DFT results

Li2TlPdBr6 [P-1] / DFT-HSE06 / largest absolute integrated magnetization in any Pd atomic sphere 0.50 μB / largest absolute integrated magnetization in any Br atomic sphere 0.13 μB